Computed values

clean Mo(110), reaction Ru(PhEt)(Et-chd) → C16H21Ru* + H* (by C-H scission; Ru(PhEt)(Et-chd) = (1-ethyl-1,4-cyclohexadiene)(ethylbenzene)ruthenium), 1.12 nm² cell, gas at 10 Pa by transition-state theory on r2SCAN+rVV10 (remark: this method missed its lab check on sticking probabilities; assumes that the H is carried off; crowded by its periodic images; the adsorbed molecule has a nearly broken bond) => log10 of the net rate per site in s⁻¹, ignoring competing reactions (150 °C) 4.2, log10 of the net rate per site in s⁻¹, ignoring competing reactions (250 °C) 4.1, log10 of the net rate per site in s⁻¹, ignoring competing reactions (350 °C) 4.1, log10 of the net rate per site in s⁻¹, ignoring competing reactions (450 °C) 4.0
clean Cu(111), reaction RuO4 → RuO3* + O* at a full inhibitor layer of 1,2,4-triazole (bound by triazole → C2H2N3* + ½ H2; 5.4 per nm²), 1.48 nm² cell, gas at 10 Pa by transition-state theory on optB88-vdW//r2SCAN+rVV10 (remark: not checked against measurements; from a constrained structure, not a true saddle; the inhibitors move aside, over an unknown barrier; the rate leaves out the wait in a deeper state, so may be far too fast; the top may be a constrained point on the way into the layer; with estimated vibrations) => log10 of the net rate per site in s⁻¹, ignoring competing reactions (150 °C) -3.3, log10 of the net rate per site in s⁻¹, ignoring competing reactions (250 °C) -5.0, log10 of the net rate per site in s⁻¹, ignoring competing reactions (350 °C) -6.1
clean Ru(0001), reaction [C6H5N]H* + Ru(dmpd)2 → [C6H5N]Ru(dmpd)* + Hdmpd (Ru(dmpd)2 = bis(2,4-dimethylpentadienyl)ruthenium) at a full inhibitor layer of aniline (bound by aniline → C6H6N* + ½ H2; 1.9 per nm²), 1.57 nm² cell, gas at 10 Pa by transition-state theory on optB88-vdW//r2SCAN+rVV10 (remark: not checked against measurements; a spectator ligand has slipped on or left its metal; with estimated vibrations) => log10 of the net rate per site in s⁻¹, ignoring competing reactions (150 °C) -13.5, log10 of the net rate per site in s⁻¹, ignoring competing reactions (250 °C) -11.5, log10 of the net rate per site in s⁻¹, ignoring competing reactions (350 °C) -10.0
amorphous Si$_3$N$_4$ film surface with NH$_2$ and NH site densities of 4.3 and 4.3 nm⁻², respectively, reaction N-H* + HfCp2Me2 → N-Hf(C5H5)2Me* + CH4 (HfCp2Me2 = bis(cyclopentadienyl)dimethylhafnium) at a full inhibitor layer of acetic acid (bound by AcOH + NH2* → C2H3O2* + NH3; 4.3 per nm²), 1.16 nm² cell, gas at 10 Pa by transition-state theory on ωB97M-V//r2SCAN+rVV10 (remark: not checked against measurements; from a constrained structure, not a true saddle; its edge-sharing tetrahedra may be unusually reactive; one patch of a glass that a learned potential made; the slab has a lower form; with estimated vibrations) => log10 of the net rate per site in s⁻¹, ignoring competing reactions (150 °C) -13.2, log10 of the net rate per site in s⁻¹, ignoring competing reactions (250 °C) -11.3, log10 of the net rate per site in s⁻¹, ignoring competing reactions (350 °C) -10.0
aminated monoclinic HfO2(001), with 3.8 bridging NH2 and 3.8 bridging OH per nm², reaction O-H* + SiMe3(NMe2) → O-SiMe3* + HNMe2 (SiMe3(NMe2) = (dimethylamino)trimethylsilane), 1.06 nm² cell, gas at 10 Pa by transition-state theory on rev-vdW-DF2//r2SCAN+rVV10 (remark: this method missed its lab check on sticking probabilities; a lower path may exist; the slab has a lower form; with estimated vibrations) => log10 of the net rate per site in s⁻¹, ignoring competing reactions (150 °C) -20.8, log10 of the net rate per site in s⁻¹, ignoring competing reactions (250 °C) -17.3, log10 of the net rate per site in s⁻¹, ignoring competing reactions (350 °C) -14.9, log10 of the net rate per site in s⁻¹, ignoring competing reactions (450 °C) -13.2
bare TiN(100) slab, reaction Ru(C6H6)(chd) → Ru(chd)* + C6H6* (Ru(C6H6)(chd) = (benzene)(1,3-cyclohexadiene)ruthenium) at a full inhibitor layer of acetic acid (bound by AcOH → C2H3O2* + ½ H2; 5.6 per nm²), less one molecule per cell,, 1.78 nm² cell, gas at 10 Pa by transition-state theory on optB88-vdW//r2SCAN+rVV10 (remark: not checked against measurements; a by-product's leaving isn't counted; from a constrained structure, not a true saddle; its electronic state is in doubt; the product can fall back, so it assumes a further step that takes 1 s; with estimated vibrations) => log10 of the net rate per site in s⁻¹, ignoring competing reactions (150 °C) -0.9, log10 of the net rate per site in s⁻¹, ignoring competing reactions (250 °C) -3.1, log10 of the net rate per site in s⁻¹, ignoring competing reactions (350 °C) -4.6
amorphous Al$_2$O$_3$ with 7.2 OH per 100 Å² of surface, reaction Si(nPr)Cl3 → SiC3H7Cl2* + Cl* (Si(nPr)Cl3 = trichloro(propyl)silane), 1.11 nm² cell, gas at 10 Pa by transition-state theory on optB88-vdW//r2SCAN+rVV10 (remark: r2SCAN+rVV10 missed its lab check on sticking probabilities; includes a surface proton's move; one patch of a glass that a learned potential made; other bonds change too; the product can fall back, so it assumes a further step that takes 1 s; the slab has a lower form; with estimated vibrations) => log10 of the net rate per site in s⁻¹, ignoring competing reactions (150 °C) 3.3, log10 of the net rate per site in s⁻¹, ignoring competing reactions (250 °C) 0.7, log10 of the net rate per site in s⁻¹, ignoring competing reactions (350 °C) -1.8, log10 of the net rate per site in s⁻¹, ignoring competing reactions (450 °C) -3.7
clean W(110), reaction Mo(NtBu)2(NMe2)2 → Mo(NtBu)2(NMe2)* + NMe2* (Mo(NtBu)2(NMe2)2 = bis(tert-butylimido)bis(dimethylamido)molybdenum) at a full inhibitor layer of butanal (bound by butanal → C4H7O* + ½ H2; 4.0 per nm²), 1.48 nm² cell, gas at 10 Pa by transition-state theory on optB88-vdW//r2SCAN+rVV10 (remark: not checked against measurements; a structure isn't fully relaxed; from a constrained structure, not a true saddle; the final products' energy is unknown; the inhibitors move aside, over an unknown barrier; with estimated vibrations) => log10 of the net rate per site in s⁻¹, ignoring competing reactions (150 °C) -52.3, log10 of the net rate per site in s⁻¹, ignoring competing reactions (250 °C) -43.6, log10 of the net rate per site in s⁻¹, ignoring competing reactions (350 °C) -37.6
amorphous WO3 with 4.1 OH per nm² (a model of tungsten's native oxide), reaction O-H* + MoO2Cl2 → O-MoO2Cl* + HCl at a full inhibitor layer of (dimethylamino)trimethylsilane (bound by SiMe3(NMe2) + H* → SiC3H9* + C2H7N; 2.7 per nm²), 1.46 nm² cell, gas at 10 Pa by transition-state theory on HSE06-D3(BJ)//r2SCAN+rVV10 (remark: not checked against measurements; from a constrained structure, not a true saddle; one patch of a glass that a learned potential made; the products lie above the transition state; with estimated vibrations) => log10 of the net rate per site in s⁻¹, ignoring competing reactions (250 °C) -10.8, log10 of the net rate per site in s⁻¹, ignoring competing reactions (400 °C) -8.0, log10 of the net rate per site in s⁻¹, ignoring competing reactions (550 °C) -6.4
Si0.5Ge0.5(100), with OH on each dimer's Si and H on its Ge, on alternate sides of the row, reaction aniline → NHPh* + H* (by N-H scission, opening one of the surface's Si-Ge bonds), 1.22 nm² cell, gas at 10 Pa by transition-state theory on rev-vdW-DF2//r2SCAN+rVV10 (remark: this method missed its lab check on sticking probabilities; a higher saddle may lie on the way; one random arrangement of the alloy; the product can fall back, so it assumes a further step that takes 1 s) => log10 of the net rate per site in s⁻¹, ignoring competing reactions (150 °C) -5.3, log10 of the net rate per site in s⁻¹, ignoring competing reactions (250 °C) -6.8, log10 of the net rate per site in s⁻¹, ignoring competing reactions (350 °C) -7.9, log10 of the net rate per site in s⁻¹, ignoring competing reactions (450 °C) -8.7
amorphous SiO2 with 4.1 OH per nm², reaction [C4H12NSi]* + Ru(PhEt)(Et-chd) → [C4H12NSi]Ru(PhEt)* + Et-chd (Ru(PhEt)(Et-chd) = (1-ethyl-1,4-cyclohexadiene)(ethylbenzene)ruthenium) at a full inhibitor layer of bis(dimethylamino)dimethylsilane (bound by SiMe2(NMe2)2 + H* → SiC4H12N* + C2H7N; 2.1 per nm²), 1.45 nm² cell, gas at 10 Pa by transition-state theory on optB88-vdW//r2SCAN+rVV10 (remark: not checked against measurements; a spectator ligand has slipped on or left its metal; from a constrained structure, not a true saddle; one patch of a glass that a learned potential made; the separated products may be too high; the slab has a lower form; the true top may be higher; with estimated vibrations) => log10 of the net rate per site in s⁻¹, ignoring competing reactions (150 °C) -31.4, log10 of the net rate per site in s⁻¹, ignoring competing reactions (250 °C) -25.8, log10 of the net rate per site in s⁻¹, ignoring competing reactions (350 °C) -22.0
hydroxylated m-ZrO$_2$(-111), bridging OH coverage 4.5 nm⁻², reaction [C4H10O3P]H* + Ru(EtCp)2 → [C4H10O3P]Ru(EtCp)* + EtCpH (Ru(EtCp)2 = bis(ethylcyclopentadienyl)ruthenium) at a full inhibitor layer of butylphosphonic acid (bound by BuPO3H2 + OH* → PC4H10O3* + H2O; 4.5 per nm²), 1.33 nm² cell, gas at 10 Pa by transition-state theory on rev-vdW-DF2//r2SCAN+rVV10 (remark: not checked against measurements; the reference layer relaxed to a lower form; with estimated vibrations) => log10 of the net rate per site in s⁻¹, ignoring competing reactions (150 °C) -31.2, log10 of the net rate per site in s⁻¹, ignoring competing reactions (250 °C) -25.6, log10 of the net rate per site in s⁻¹, ignoring competing reactions (350 °C) -21.8
amorphous Ta$_2$O$_5$ with 4.7 OH per 100 Å² of surface, reaction MoCl5 → MoCl4* + Cl* at a full inhibitor layer of butylphosphonic acid (bound by BuPO3H2 + OH* → PC4H10O3* + H2O; 4.7 per nm²), 1.27 nm² cell, gas at 10 Pa by transition-state theory on rev-vdW-DF2//r2SCAN+rVV10 (remark: not checked against measurements; from a constrained structure, not a true saddle; one patch of a glass that a learned potential made; the final products' energy is unknown; the slab has a lower form; with estimated vibrations) => log10 of the net rate per site in s⁻¹, ignoring competing reactions (250 °C) -50.0, log10 of the net rate per site in s⁻¹, ignoring competing reactions (400 °C) -38.8, log10 of the net rate per site in s⁻¹, ignoring competing reactions (550 °C) -31.7
amorphous TiO$_2$ with 4.1 OH per 100 Å² of surface, reaction O-H* + Ru(EtCp)2 → O-Ru(EtCp)* + EtCpH (Ru(EtCp)2 = bis(ethylcyclopentadienyl)ruthenium), 1.46 nm² cell, gas at 10 Pa by transition-state theory on optB88-vdW//r2SCAN+rVV10 (remark: r2SCAN+rVV10 missed its lab check on sticking probabilities; one patch of a glass that a learned potential made) => log10 of the net rate per site in s⁻¹, ignoring competing reactions (150 °C) -9.7, log10 of the net rate per site in s⁻¹, ignoring competing reactions (250 °C) -5.4, log10 of the net rate per site in s⁻¹, ignoring competing reactions (350 °C) -3.9, log10 of the net rate per site in s⁻¹, ignoring competing reactions (450 °C) -3.0
clean Co(0001), reaction Ru(EtCp)2 → C14H17Ru* + H* (by C-H scission; Ru(EtCp)2 = bis(ethylcyclopentadienyl)ruthenium) at a full inhibitor layer of acetylacetone (enol) (bound by Hacac → C5H7O2* + ½ H2; 2.7 per nm²), less one molecule per cell,, 1.47 nm² cell, gas at 10 Pa by transition-state theory on optB88-vdW//r2SCAN+rVV10 (remark: not checked against measurements; an unconfirmed saddle; assumes that the H is carried off; the inhibitors move aside, over an unknown barrier; with estimated vibrations) => log10 of the net rate per site in s⁻¹, ignoring competing reactions (150 °C) 3.9, log10 of the net rate per site in s⁻¹, ignoring competing reactions (250 °C) 3.1, log10 of the net rate per site in s⁻¹, ignoring competing reactions (350 °C) 2.4